Calculated properties

Crystal & Case & Method & Remark & Magnetic moment within the OH's atomic spheres (at 50.29 fs) [μB] & Magnetic moment within the OH's atomic spheres (at 59.24 fs) [μB] & Magnetic moment within the OH's atomic spheres (at 70.11 fs) [μB] & Magnetic moment within the OH's atomic spheres (at 81.09 fs) [μB] \\
\hline
hydroxylated monoclinic HfO2(-111), with 2.3 terminal OH, 2.3 bridging OH and 2.3 H2O per nm² & recoil ejection of OH from the surface, kick along the outward normal to the group OH as a whole, which has 1 O-Hf bond to the surface and whose O lies 0.56 Å below the highest atom, 1.31 nm² cell at 0 K, one trajectory after a recoil of 8.088 eV & r²SCAN molecular dynamics & the fragment may still share charge with the slab where its flight was stopped & 0.00 & 0.00 & 0.26 & 0.30 \\